{"formula": "Si0.5Ge0.5(100), with OH on each dimer's Si and H on its Ge, on alternate sides of the row", "case": "surface Si atom (bonded to O and Ge, and to 2 F of the adsorbate; 0.4 Å below the adsorbate-free surface's top heavy atom) beside reacted F2 (split into 2 × F (on Si)), coverage 0.82 per nm²", "xc": "r²SCAN+rVV10", "remark": "one random arrangement of the alloy; other products may be lower", "bond length Si-O [Å]": 1.60, "bond length Si-Ge [Å]": 2.37, "shortest bond length Si-F (to the adsorbate) [Å]": 1.59, "longest bond length Si-F (to the adsorbate) [Å]": 1.61}